First-principles data

Compound; Symmetry; Case; Theory; Remark; Result
As vacancy near the pseudomorphic In₀.₅Ga₀.₅As/InP(001) interface; -; 9.6 Å into the In0.5Ga0.5As from interface 2, at a site bonded to 2 Ga + 2 In; HSE06; "one site in one model; the defect moves or rebonds away from this site; not converged with the cell's size; this method missed its lab check"; disproportionation energy U_eff for 2 D^q → D^(q+1) + D^(q−1), q = -2 -0.20 eV
MgO; Fm-3m; B on Mg's site next to Ga on Mg's site, charge 0, atom: Ga with 4 O at 1.87 to 2.42 Å and 1 B at 1.91 Å, part of the defect; HSE06 ΔSCF on r2SCAN geometries; such values missed their lab check, which had only other elements; Ga 2p core-level binding energy shift relative to substitutional Ga on the Mg site in charge state +1 -0.99 eV
zircon-type HfSiO₄; -; complex formed by Si on the Hf site and Si on the Hf site, charge +2, spin 1, about C1 symmetry, nucleus: Si with 4 O at 1.60 to 1.71 Å, part of the defect, 7.06 Å from the atom with the most spin; DD-PBE0 on HSE06 geometries; -; net unpaired spin inside the atomic Voronoi polyhedron 0.000 electrons
amorphous SiO2 with 4.1 OH per nm²; -; "etch step (*O)2SiF2 + SF4(g) → (*O)SiF3 + *OSF3 (SF4 breaking the Si-O back bond; once the site has reacted with 1 HF), at the Si that starts bonded to F at 1.57, F at 1.58, O at 1.59 and O at 1.61 Å, whose 1.61 Å bond breaks, 1.45 nm² cell"; transition-state theory on HSE06-D3(BJ)//r2SCAN+rVV10 with a ωB97M-V cluster correction; "r2SCAN+rVV10 missed its lab check on barriers; a higher saddle may lie on the way; a lower path may exist; one patch of a glass that a learned potential made; one site of one small amorphous model; the surface is metastable, as it has a lower form"; "log10 reaction rate (s⁻¹ per free site, from gas, 1 Torr, 25 °C) -3.5; log10 reaction rate (s⁻¹ per free site, from gas, 1 Torr, 250 °C) -1.9; log10 reaction rate (s⁻¹ per free site, from gas, 1 Torr, 600 °C) -0.8; log10 of the elementary-step rate constant in s⁻¹ from the adsorbed state at T = 25 °C -1.3; log10 of the elementary-step rate constant in s⁻¹ from the adsorbed state at T = 250 °C 4.0; log10 of the elementary-step rate constant in s⁻¹ from the adsorbed state at T = 600 °C 6.9"
the aqueous cleavage of the Si-O bond of Si(OH)F2-OH by F⁻; -; 3 further explicit waters, etchant at 1 mol/L, associative path; r2SCAN-D4/SMD//B3LYP-D4; this method missed its lab check; "free energy of activation ΔG_act (25 °C, max. rise from reactants or any prior minimum) 66.5 kJ/mol; log10(k_Eyring/s⁻¹) per bond at 25 °C with 1 mol/L etchant 1.1"
interstitial H near the orthorhombic HfO₂(100)/amorphous Al₂O₃ interface; -; 0.2 Å into the amorphous Al2O3 from interface 1, bonded to 1 O at charge +1, bonded to 2 Al at charge -1, Fermi level at the VBM of orthorhombic HfO2, against H2 molecules; HSE06; "one site in one model; the H stays a proton, with its electrons on the stack's own atoms; not checked against measurements"; formation energy for a defect charge of 0 2.31 eV
amorphous In-Zn oxide (In:Zn = 2:1); -; "O atom (neighbours Zn at 2.03 Å (which has 4 O), In at 2.14 Å (5 O), In at 2.25 Å (6 O), In at 2.29 Å (6 O); 2.67 Å from the defect) at an O vacancy (charge 0; the missing O was bonded to 3 In and 1 Zn; nearest metals In at 1.7 Å, In at 2.2 Å, Zn at 2.3 Å, In at 2.7 Å and Zn at 3.4 Å)"; LAK on r2SCAN geometries; "such values missed their lab check; a learned potential made the glass; it may ionize in a larger cell"; "electric quadrupole coupling constant C_Q of the O-17 nucleus 2.23 MHz; electric field gradient asymmetry parameter 0.49"
amorphous oxide with a metal composition of In:Ga:Zn = 4:1:1; -; "O atom (bonded to 3 In and 1 Zn; 2.77 Å from the defect) at an O vacancy holding one H (charge +1; as H on metal; the missing O was bonded to 2 In, 1 Ga and 1 Zn; nearest metals Ga at 1.6 Å, Zn at 2.1 Å, In at 2.4 Å, In at 2.5 Å and Ga at 3.2 Å)"; LAK on r2SCAN geometries; "such values missed their lab check; a learned potential made the glass"; electric quadrupole coupling constant C_Q of the O-17 nucleus 3.50 MHz
zinc blende SiC; -; Ni dopant on a Si site, charge +2; HSE06 (partly with r2SCAN force constants) + T-matrix; "not checked against measurements; the defect's scattering is probably a little low; a charged defect's resonance can depend on the cell's size; from a small supercell, whose images affect the defect strongly"; frequency of the lowest phonon-scattering resonance, sharp or broad, determined from scattering phase shifts 6.3 THz
ferroelectric orthorhombic HfO₂; -; complex formed by a Sr dopant on a Hf site and a Ta dopant on a Hf site, charge -2, spin 1/2, about C1 symmetry, nucleus: Ta with 7 O at 1.90 to 2.30 Å, part of the defect and with the most spin; DD-PBE0 on HSE06 geometries; "transition-metal guests' couplings missed their lab check; the electron may be partly the host's own; the orbital term is left out, and may be large; the isotropic part lacks core polarization"; dipolar hyperfine coupling constant of ¹⁸¹Ta (T in A∥ = a_iso + 2T) -74.5 MHz
S vacancy with added N near the interface of amorphous HfO₂ on monolayer WS₂; -; 1.5 Å into the monolayer WS2 from interface 1; HISS; "one site in one model; shallow levels aren't counted"; "ground-state charge for an electron chemical potential at the VBM of monolayer WS₂ 0.00 e; most stable charge state for E_F at the CBM of single-layer WS₂ -1 e"
2H-AlN; -; complex formed by a Hf dopant on an Al site and a Mg dopant on an Al site, charge -1, spin 1/2, about Cs symmetry, nucleus: N with 4 Al at 1.87 to 1.91 Å, 3.66 Å from the atom with the most spin, mean of 2 alike; HSE06; -; site-projected net spin of p character (PAW sphere) 0.011 electrons
amorphous Ga-Zn oxide (Ga:Zn = 1:1); -; "O atom (bonded to 3 Zn; to 4 Zn without the defect; 3.74 Å from the defect) at an O vacancy holding one H (charge +1; as H on metal; the missing O was bonded to 2 Ga and 2 Zn; nearest metals Ga at 1.8 Å, Ga at 2.1 Å, Zn at 2.4 Å, Zn at 2.4 Å and Zn at 3.5 Å)"; r²SCAN; "such values missed their lab check; a learned potential made the glass; the sign means little, as η is near 1"; "electric quadrupole coupling constant C_Q of the O-17 nucleus 4.40 MHz; electric field gradient asymmetry parameter 0.90"
clean Al(111) surface after addition of 14.5 F/nm²; -; recoil ejection of F from the surface, kick along the outward normal to the F atom, which has 1 F-Al bond to the surface and is outermost, 0.83 nm² cell at 0 K; r²SCAN; -; "fluorine–aluminum bond length to the surface before the kick 1.64 Å; pre-kick Bader charge of the kicked F -0.83 e; mean Bader charge on the bonded Al neighbors before the kick 2.53 e"
a 4-atom Mn cluster on bare CoSi2(111), ending in a Si-Co-Si trilayer; -; lowest flat-lying form; r2SCAN+rVV10; the flat form isn't level; "minimum Mn–Mn distance within the cluster 2.54 Å; minimum distance to surface Si atoms 2.37 Å; q_B(cluster) 1.71 e; cluster net spin magnetic moment from Hirshfeld analysis 5.4 μ_B; cluster–substrate binding energy excluding the relaxation of the detached cluster (positive = bound) 13.27 eV"
CH₃OH(ads) → CH₂OH(ads) + H(ads) on Ru(0001) with 0.6 nm⁻² of preadsorbed para-cymene; -; 1.59 nm² cell, cymene: p-cymene; rev-vdW-DF2; -; "C-H bond length in the transition state (breaking bond) 1.48 Å; rigid-slab imaginary frequency at the first-order saddle point, given as a positive number 952 cm^-1; q_Bader(ads) at the TS -0.15 e; change in forward activation energy on including zero-point energy -0.17 eV"